First-principles data

crystal; space group; method; remark; result
RuIr2Co; I4/mmm; MACE-MPA-0 (machine-learned potential); -; "polycrystalline shear modulus in the Voigt-Reuss-Hill approximation 194.9 GPa; Young's modulus E in the Hill approximation 488.5 GPa; single-crystal elastic constant C11 515.2 GPa; single-crystal elastic constant C12 238.7 GPa; single-crystal elastic constant C13 225.4 GPa; single-crystal elastic constant C33 558.9 GPa"
Be2GeSiAs4; I-4, no. 82; MACE-MPA-0+D3(BJ) (machine-learned potential); -; "polycrystalline shear modulus in the Voigt-Reuss-Hill approximation 43.34 GPa; Young's modulus E in the Hill approximation 111.5 GPa; single-crystal elastic constant C11 124.5 GPa; single-crystal elastic constant C12 69.01 GPa; single-crystal elastic constant C13 69.03 GPa; single-crystal elastic constant C33 121.1 GPa"
Y4BSe3; Cmmm, no. 65; PET-OMat-S (machine-learned potential); -; "polycrystalline shear modulus in the Voigt-Reuss-Hill approximation 48.24 GPa; Young's modulus E in the Hill approximation 118.8 GPa; Poisson's ratio ν_H in the Hill approximation 0.231; longitudinal sound speed in the polycrystalline material 5.043 km s⁻¹; S-wave velocity of the polycrystalline material 2.983 km s⁻¹; Debye temperature Θ_D from the average sound velocity 345.4 K"
Au2Pd3Sn2; C2/m; PET-OMAD-S (machine-learned potential); -; "polycrystalline shear modulus in the Voigt-Reuss-Hill approximation 19.48 GPa; Young's modulus E in the Hill approximation 55.67 GPa; Poisson's ratio ν_H in the Hill approximation 0.429; longitudinal sound speed in the polycrystalline material 3.436 km s⁻¹; S-wave velocity of the polycrystalline material 1.215 km s⁻¹; Debye temperature Θ_D from the average sound velocity 159.6 K"
Ta3Au2; I4/mmm, no. 139; EAM (force field); doubtful: it relaxed to a cell whose proportions differ from the given one's by over 8%; "polycrystalline shear modulus in the Voigt-Reuss-Hill approximation 43.40 GPa; Young's modulus E in the Hill approximation 119.3 GPa; single-crystal elastic constant C11 193.6 GPa; single-crystal elastic constant C12 138.3 GPa; single-crystal elastic constant C13 144.7 GPa; single-crystal elastic constant C33 185.1 GPa"
Pt3CuNiAl3; I4mm, no. 107; EAM (force field); doubtful: it relaxed to a cell whose proportions differ from the given one's by over 8%; "polycrystalline shear modulus in the Voigt-Reuss-Hill approximation 53.32 GPa; Young's modulus E in the Hill approximation 143.9 GPa; highest Γ-point phonon frequency of the simulation cell 345.0 cm^-1; energy of mixing ΔE_mix (reference states: Pt3Cu2Al3 and Pt3Ni2Al3, both in space group P4mm) -0.299 meV atom⁻¹; Poisson's ratio ν_H in the Hill approximation 0.349; longitudinal sound speed in the polycrystalline material 4.479 km s⁻¹"
Te5S; P1, no. 1; rVV10; -; "polycrystalline shear modulus in the Voigt-Reuss-Hill approximation 13.29 GPa; Young's modulus E in the Hill approximation 33.84 GPa; highest Γ-point phonon frequency of the simulation cell 215.7 cm^-1; Poisson's ratio ν_H in the Hill approximation 0.273"
AuCu2Ag4In2; Cm, no. 8; PET-OMat-S (machine-learned potential); -; "polycrystalline shear modulus in the Voigt-Reuss-Hill approximation 15.47 GPa; Young's modulus E in the Hill approximation 43.90 GPa; highest Γ-point phonon frequency of the simulation cell 153.9 cm^-1; energy of mixing ΔE_mix (reference states: AuAg6In2 and AuCu6In2, both in space group C2/m) 39.85 meV atom⁻¹; Poisson's ratio ν_H in the Hill approximation 0.419; longitudinal sound speed in the polycrystalline material 3.264 km s⁻¹"
Mg4HgPbSe4Te2; Cm, no. 8; r2SCAN; -; "polycrystalline shear modulus in the Voigt-Reuss-Hill approximation 11.51 GPa; Young's modulus E in the Hill approximation 31.58 GPa; energy of mixing ΔE_mix (reference states: Mg2PbSe2Te and Mg2HgSe2Te, both in space group Cmc21) 13.66 meV atom⁻¹; Poisson's ratio ν_H in the Hill approximation 0.372; longitudinal sound speed in the polycrystalline material 3.411 km s⁻¹; S-wave velocity of the polycrystalline material 1.539 km s⁻¹"
LaBS3; P21/m, no. 11; SevenNet-0 (machine-learned potential); -; "polycrystalline shear modulus in the Voigt-Reuss-Hill approximation 13.68 GPa; Young's modulus E in the Hill approximation 36.53 GPa; Poisson's ratio ν_H in the Hill approximation 0.336; longitudinal sound speed in the polycrystalline material 3.850 km s⁻¹; S-wave velocity of the polycrystalline material 1.916 km s⁻¹; Debye temperature Θ_D from the average sound velocity 228.7 K"
SrCa3Pt2Pd; R3m, no. 160; PET-OMat-S (machine-learned potential); -; "polycrystalline shear modulus in the Voigt-Reuss-Hill approximation 20.05 GPa; Young's modulus E in the Hill approximation 52.77 GPa; highest Γ-point phonon frequency of the simulation cell 203.8 cm^-1; energy of mixing ΔE_mix (reference states: Ca4Pt2Pd and Sr4Pt2Pd, both in space group R-3m) 2.381 meV atom⁻¹; Poisson's ratio ν_H in the Hill approximation 0.316; longitudinal sound speed in the polycrystalline material 3.378 km s⁻¹"
Ru2Rh2Co3; R3m, no. 160; PET-OMat-S (machine-learned potential); -; "polycrystalline shear modulus in the Voigt-Reuss-Hill approximation 121.6 GPa; Young's modulus E in the Hill approximation 302.8 GPa; single-crystal elastic constant C11 406.0 GPa; single-crystal elastic constant C12 121.9 GPa; single-crystal elastic constant C13 83.33 GPa; single-crystal elastic constant C33 397.3 GPa"